At the r²SCAN level, Co3 Ni2 Ru1 Sc6 (I4mm, tetragonal) shows a formation energy of -0.44 eV per atom.
According to PBEsol+D3, As1 Ga6 P3 Sb2 (P1, triclinic) (remark: doubtful: it includes the strain energy of another functional's geometry) has a formation energy of -0.26 eV per atom.
At the r²SCAN level, TaVPt2 (Fmmm) shows a volume of 15.1 Å³ per atom.
According to LDA, Ca1 Co3 Ge1 Sn1 (P-6m2, hexagonal) has a theoretical band gap of 0.00 eV.
At the PET-MAD-S 1.6+D3(BJ) (machine-learned potential) level, Hf1 Rh2 Sb2 Zr1 (R3m, rhombohedral) shows a shear modulus (Hill average) of 64.62 GPa, a Young's modulus (Hill average) of 168.7 GPa, an elastic constant C11 of 232.4 GPa, an elastic constant C12 of 102.5 GPa, an elastic constant C13 of 99.15 GPa and an elastic constant C33 of 233.8 GPa.
At the revTPSS level, Ga1 V1 Zr1 (P4/nmm, tetragonal) (in the ZrVSi lattice) shows a density of states within about 0.2 eV of the Fermi level of 0.898 states/eV per atom.
According to r²SCAN, In1 N2 Ti3 (P6_3/mmc, hexagonal) has a formation energy of -1.45 eV per atom.
According to r²SCAN, Br6 Cs1 Li1 Rb1 Rh1 (P3m1, trigonal) (ε_biax = +1.5% in the (11-20) plane) has a static dielectric constant of 7.7.